First-principles data

We ran DFT (r2SCAN) on Na<sub>3</sub>VS<sub>3</sub>O<sub>12</sub> (R3c, No. 161) and found that its weighted surface energy γ̄ (Wulff shape) is 0.37 J m⁻² and its Wulff shape flatness is 1.
When Nb<sub>14</sub>Sc<sub>2</sub>Ba<sub>5</sub>O<sub>23</sub>F<sub>2</sub> (I4/mmm, No. 139) is calculated with DFT (r2SCAN), the weighted surface energy γ̄ (Wulff shape) is 0.65 J m⁻², the Wulff area ratio A<sub>hkl</sub>/A<sub>total</sub> for the dominant form is 67 %, the Wulff shape flatness is 4.1, the elongation of the Wulff shape is 1, the sphericity of the Wulff shape is 0.64 and the formation energy of a 5-nanometer particle is -2.709 eV per atom.